First-principles data

* BaCdS2 (Pnma): an estimate of the branch point (r²SCAN+rVV10) EBP − E_VBM 1.35 eV
* Ge4Te3Se (P2/c): an estimate of the branch point (r²SCAN+rVV10) EBP − E_VBM -0.50 eV
* Tl3In5Se8 (P422): an estimate of the branch point (r²SCAN) EBP − E_VBM 0.37 eV
* SrS3 (Pc, no. 7): an estimate of the branch point (r²SCAN) EBP − E_VBM 0.17 eV